Calculated properties

formula	symmetry	case	theory	average DOS within approximately ±0.2 eV of the Fermi level [states/eV per atom]	mean Fermi speed [10⁵ m/s]	E_strain [meV/atom]	shear stress τ [GPa]
SnCuNiPd	Pmmm	+2.4% [001]/[010] shear strain	PBEsol	0.434	5.838	1.398	1.430